Calculated properties

- TiMoS$_{2}$Se$_{2}$ (P3m1, #156), neutral interstitial fluorine atom, 24-atom cell: HSE12 (remark: doubtful: the cell, or its vacuum, may be too small for this result) density of states within about 0.4 eV of the Fermi energy 0.121 states/eV per atom
- Rb$_{2}$Li$_{2}$Zn$_{2}$TeS$_{3}$ (C2, #5): rSCAN (remark: doubtful: it includes the strain energy of another functional's geometry) E$_{f}$ -1.22 eV/atom
- Y5PdCu4 (P4/mmm), (110) surface, 9.7 Å film: r2SCAN+D3(BJ) electron work function 3.23 eV
- tetragonal Ru$_{2}$Si$_{3}$: PET-MAD-S 1.6 (machine-learned potential) E$_{f}$ -0.60 eV/atom